First-principles data

Compound, Symmetry, Case, Method, Remark, Result
V2Pd8As, "P-1, #2", -, rev-vdW-DF2, -, N(E) within ~0.4 eV of EF 0.758 states/eV per atom
Sr2IrAuIn4, "Amm2, #38", "neutral Au vacancy, 32-atom supercell", optPBE-vdW, -, N(E) within ~0.4 eV of EF 0.513 states/eV per atom
Ca2NiZn7, "C222, #21", "Au replacing Zn (site 2 of 5), substitution level 1/21", DFT (r2SCAN), doubtful, N(E) within ~0.4 eV of EF 0.443 states/eV per atom
ε-Fe5Al8, -, "Au replacing Fe (12-fold site), substitution level 1/10", GAM, -, N(E) within ~0.4 eV of EF 0.511 states/eV per atom; spin polarization near the Fermi level -39.36 %; total spin magnetic moment of the cell 15.81 μB; largest atomic spin magnetic moment 2.354 μB
W2Si, "Fddd, #70", -, DFT (PBEsol), -, N(E) within ~0.4 eV of EF 0.496 states/eV per atom
Ba2LaFe3O9, P-3m1, "neutral Ba vacancy, 45-atom cell", DFT (PBEsol), -, N(E) within ~0.4 eV of EF 0.289 states/eV per atom; spin polarization near the Fermi level -34.11 %; total spin magnetic moment of the cell 31.11 μB; largest atomic spin magnetic moment 2.788 μB
MgSc2Al9, "P4/mmm, #123", "Hf replacing Sc, substitution level 1/8", DFT-LDA, -, N(E) within ~0.4 eV of EF 0.396 states/eV per atom
Cr2Hf2C3, "P-1, #2", "Mo replacing Cr, substitution level 1/10", BEEF-vdW, -, N(E) within ~0.4 eV of EF 0.561 states/eV per atom
Y2PtNi3Si4, "P-4m2, #115", "Sb replacing Si (site 1 of 3), substitution level 1/16", r2SCAN+rVV10, -, N(E) within ~0.4 eV of EF 0.442 states/eV per atom
BaCa2LaNi, P4/mmm, "neutral Ca-on-La antisite, 30-atom cell", DFT-LDA, -, N(E) within ~0.4 eV of EF 1.014 states/eV per atom
UTcC2, Pnma, -, HSEsol, -, N(E) within ~0.4 eV of EF 0.718 states/eV per atom
Yb5Au3, I4/mcm, "neutral Au interstitial, 32-atom cell", hybrid DFT (HSE06), -, N(E) within ~0.4 eV of EF 0.442 states/eV per atom